First-principles data

Compound	Symmetry	Case	Theory	Remark	Result
cubic Ta	No. 223	-	r2SCAN	-	electronic density of states near the Fermi level (within about 0.2 eV) 0.753 states/eV per atom
cubic AgTeF₆	No. 225	-	HSE06	-	electronic density of states near the Fermi level (within about 0.2 eV) 0.203 states/eV per atom
MnFe2Ga	Fm-3m	-	WC	not the ground state	electronic density of states near the Fermi level (within about 0.2 eV) 0.406 states/eV per atom; average band velocity magnitude at E_F 1.678 10⁵ m/s; spin polarization around the Fermi energy 73.90 %; maximum atom-resolved spin moment 2.238 μB
hexagonal PdIn	No. 194	-	TM	-	electronic density of states near the Fermi level (within about 0.2 eV) 0.374 states/eV per atom
V3S5Se	Cm	-	HSE06	-	electronic density of states near the Fermi level (within about 0.2 eV) 0.213 states/eV per atom
hexagonal TaRuC	No. 189	on the lattice of ZrRuC	LDA	-	electronic density of states near the Fermi level (within about 0.2 eV) 0.595 states/eV per atom
tetragonal TiPtAu	No. 107	-	PBEsol	-	electronic density of states near the Fermi level (within about 0.2 eV) 0.471 states/eV per atom; average band velocity magnitude at E_F 3.995 10⁵ m/s; G_H 58.68 GPa; aggregate Young's modulus Y (VRH) 160.5 GPa; single-crystal elastic constant C11 236.8 GPa; single-crystal elastic constant C12 214.1 GPa
tetragonal LaPd₂Au₄	No. 139	-	PBEsol	-	electronic density of states near the Fermi level (within about 0.2 eV) 0.391 states/eV per atom; G_H 40.65 GPa; aggregate Young's modulus Y (VRH) 111.4 GPa; single-crystal elastic constant C11 191.1 GPa; single-crystal elastic constant C12 144.3 GPa; single-crystal elastic constant C13 97.33 GPa
hexagonal ScTiSnN	No. 187	-	r2SCAN	-	electronic density of states near the Fermi level (within about 0.2 eV) 0.479 states/eV per atom
cubic HfPtCu₄	No. 216	-	SOGGA11	-	electronic density of states near the Fermi level (within about 0.2 eV) 0.490 states/eV per atom
monoclinic HfNbTa₂C₄	No. 10	-	HSE06	-	electronic density of states near the Fermi level (within about 0.2 eV) 0.242 states/eV per atom
rhombohedral Sn₂SSeTe₂	No. 160	-	LDA	-	electronic density of states near the Fermi level (within about 0.2 eV) 0.703 states/eV per atom
tetragonal CaIr₂SiGe	No. 107	+2% biaxial strain in the (100) plane	PBEsol	-	electronic density of states near the Fermi level (within about 0.2 eV) 0.288 states/eV per atom; elastic strain energy 10.52 meV/atom; average in-plane stress (σ_xx + σ_yy)/2 (tensile > 0) 4.733 GPa
monoclinic HfW	No. 11	-	LAK	-	electronic density of states near the Fermi level (within about 0.2 eV) 0.905 states/eV per atom; average band velocity magnitude at E_F 3.776 10⁵ m/s
monoclinic VMoNbS₆	No. 8	-1% biaxial strain in the (001) plane	r2SCAN	-	electronic density of states near the Fermi level (within about 0.2 eV) 0.281 states/eV per atom
Sn2PbSi	C2	on the lattice of Sn2GeSi	rev-vdW-DF2	-	electronic density of states near the Fermi level (within about 0.2 eV) 0.056 states/eV per atom
cubic ZrRuFeSn	No. 216	-	LDA	-	electronic density of states near the Fermi level (within about 0.2 eV) 0.172 states/eV per atom; average band velocity magnitude at E_F 2.181 10⁵ m/s; G_H 104.1 GPa; aggregate Young's modulus Y (VRH) 268.7 GPa; single-crystal elastic constant C11 356.8 GPa; single-crystal elastic constant C12 141.9 GPa
Sc2GaP	Cmcm	+0.5% biaxial strain in the (001) plane	r2SCAN	-	electronic density of states near the Fermi level (within about 0.2 eV) 0.479 states/eV per atom; elastic strain energy 0.434 meV/atom; average in-plane stress (σ_xx + σ_yy)/2 (tensile > 0) 0.740 GPa
tetragonal TaRuRh₂	No. 123	-	BEEF-vdW	-	electronic density of states near the Fermi level (within about 0.2 eV) 0.830 states/eV per atom; average band velocity magnitude at E_F 4.508 10⁵ m/s
rhombohedral TaWMoAs₃	No. 146	-	GAM	doubtful: it relaxed to a cell whose proportions differ from the given one's by over 8%	electronic density of states near the Fermi level (within about 0.2 eV) 0.593 states/eV per atom
1T-PdSe2	P-3m1	-	r2SCAN+rVV10	-	electronic density of states near the Fermi level (within about 0.2 eV) 0.381 states/eV per atom; average band velocity magnitude at E_F 5.342 10⁵ m/s
tetragonal HfZrZnAg	No. 99	on the lattice of HfZrAuAg	PBEsol	-	electronic density of states near the Fermi level (within about 0.2 eV) 0.390 states/eV per atom; average band velocity magnitude at E_F 4.891 10⁵ m/s; free-carrier plasma energy averaged over all directions 3.724 eV; unscreened plasma energy in the basal plane 4.304 eV; intraband plasma energy for polarisation parallel to the c axis 2.132 eV; directionally averaged resistivity–mean free path product 19.55 10⁻¹⁶ Ω m²
tetragonal Ba₂O	No. 129	-	r2SCAN	-	electronic density of states near the Fermi level (within about 0.2 eV) 0.533 states/eV per atom
tetragonal ZrNiSi₂	No. 129	on the lattice of TiNiSi2	r2SCAN-L	-	electronic density of states near the Fermi level (within about 0.2 eV) 0.579 states/eV per atom